| crystal | symmetry | system | method | remark | result | observed |
|---|---|---|---|---|---|---|
| Au₄Sr₄As₃P | Imm2 | - | DFT (PBEsol) | - | bulk modulus 44 GPa | - |
| Cd₂SeTe | I4̄2d | - | DFT (PBEsol) | - | calculated band gap 0.50 eV | - |
| Ga2TeSSe | Cc | - | hybrid DFT (HSE06) | - | mean distance from S to its 3 nearest neighbours 2.342 Å; mean distance from Te to its 3 nearest neighbours 2.654 Å | - |
| Sc₂O₃ | R3̄ | - | r2SCAN+D3(BJ) | - | energy of formation -3.82 eV/atom | Sc2O3 (Ia-3): formation enthalpy -455.4 kcal/mol (298 K) |
| SrZn2GaSi | I4mm | - | r2SCAN+SOC | - | density of states within about 0.2 eV of the Fermi level 0.226 states/eV per atom | - |
| HfV3S6 | R-3 | - | DFT (PBEsol) | - | elastic constant C44 48.46 GPa; highest zone-centre vibration of the computed cell 432.8 cm⁻¹; Poisson's ratio (Hill average) 0.234; longitudinal speed of sound in a polycrystal 4.879 km/s; transverse speed of sound in a polycrystal 2.875 km/s; elastic Debye temperature 359.9 K | - |
| ZrNiCuSi2 | I-4m2 | - | HISS | - | density of states within about 0.2 eV of the Fermi level 0.180 states/eV per atom; shear modulus (Hill average) 102.5 GPa; Young's modulus (Hill average) 258.0 GPa; elastic constant C11 282.0 GPa; elastic constant C12 112.8 GPa; elastic constant C13 129.5 GPa | - |
| IrRh₃ | Pm3̄m | - | HISS | - | lowest optical phonon at the zone centre (negative if imaginary) 169.9 cm⁻¹ | - |
| scheelite-type ZrGeO₄ | - | +0.75% biaxial strain in the (001) plane | HSE06+BSE | - | binding energy of the lowest direct exciton 0.465 eV; energy of the lowest bright exciton 5.333 eV; refractive index at 589 nm with excitons 2.197 | - |
| GaIn₅As₂Sb₄ | C2 | - | DFT-LDA | - | calculated band gap 0.00 eV | - |
| Mg₂SeTe | P4/mmm | - | DFT-LDA | without LO-TO splitting | top optical phonon 254 cm-1 | - |
| CaSr₂BaS₄ | Cmmm | - | PET-OMAD-S+D3(BJ) (machine-learned potential) | - | bulk modulus 55 GPa | - |
| NdNi4In | F-43m | - | AM05+U | - | volume 14.5 Å³/atom | - |
| orthorhombic PbCsBr₃ | - | +1.6% uniaxial strain along [010], other dimensions held | DFT (r2SCAN) | - | mean distance to the nearest neighbour 3.127 Å; shortest distance from Cs to its first shell of neighbours 3.725 Å; longest distance from Cs to its first shell of neighbours 3.948 Å | - |
| BiCdCsCl₆ | P312 | - | DFT (PBEsol) | - | bulk modulus 14 GPa | - |
| Sr₂GeO₄ | I4/mmm | +2% biaxial strain in the (001) plane, other dimensions held | DFT (r2SCAN) | - | static permittivity 21.4 | - |